DFT results

near-interface Si dangling bond with two O and one Si back-bonds at SiO2 on Si(110), 1.4 Å into the amorphous SiO2 from interface 1, total charge 0, reaction: Si• + HF → Si-F + H by RPBE (remark: one path at one site in one model; not checked against measurements) => reaction energy for infinitely separated reactants and products -0.21 eV
near-interface Si dangling bond (back bonds: 2 Si, 1 O) in HfO2 on Si(001), 0.6 Å into the Si from interface 2, the lower (001) face of Si against HfO2, total charge 0, reaction: Si• + HCl → Si-Cl + H by RPBE (remark: one path at one site in one model; not checked against measurements) => reaction energy for infinitely separated reactants and products 1.11 eV
a Si dangling bond (backed by one Ge, one O and one Si) near the interface of SiO2 on Si0.5Ge0.5(001) strained to Si, 0.7 Å into the Si0.5Ge0.5 from interface 2, total charge 0, reaction: Si• + HF → Si-F + H by DFT-r2SCAN (remark: one path at one site in one model; an end point may not be fully relaxed; not checked against measurements) => reaction energy for infinitely separated reactants and products 0.20 eV
a Si dangling bond (backed by two Si and one Ge) near the interface of nitrided SiO2 on Si0.75Ge0.25(110) strained to Si, 0.9 Å into the Si0.75Ge0.25 from interface 2, total charge 0, reaction: Si• + H2 → Si-H + H by LC-ωPBE (remark: one path at one site in one model; the same calculation in HSE06 missed its lab check) => reaction energy for infinitely separated reactants and products 0.96 eV
near-interface Ge dangling bond with three Ge back-bonds at Al2O3/Ge(001), 0.6 Å into the Ge from interface 2, the lower (001) face of Ge against Al2O3, total charge 0, reaction: Ge• + HCl → Ge-Cl + H by LC-ωPBE (remark: one path at one site in one model; not checked against measurements) => reaction energy for infinitely separated reactants and products 1.69 eV
near-interface Si dangling bond with three C back-bonds at SiO2 on both polar faces of 4H-SiC, in model 3, 0.6 Å into the 4H-SiC from interface 1, the Si face, (0001), of 4H-SiC against SiO2, total charge 0, reaction: Si• + H2 → Si-H + H by DFT-r2SCAN (remark: one path at one site in one model; the same calculation in HSE06 missed its lab check) => reaction energy for infinitely separated reactants and products 0.77 eV
a Si dangling bond (backed by two Si and one O) near the interface of HfO2/SiO2 on Si(001), 0.5 Å into the Si from interface 4, the lower (001) face of Si against SiO2, total charge 0, reaction: Si• + H2 → Si-H + H by LC-ωPBE (remark: one path at one site in one model; the same calculation in HSE06 missed its lab check) => reaction energy for infinitely separated reactants and products 0.79 eV
Ga DB backed by three N atoms near the interface of SiO2 with the polar faces of GaN, 0.7 Å into the GaN from interface 1, the Ga face, (0001), of GaN against SiO2, total charge 0, reaction: Ga• + H2 → Ga-H + H by LC-ωPBE (remark: one path at one site in one model; an end point may not be fully relaxed; not checked against measurements) => reaction energy for infinitely separated reactants and products 1.04 eV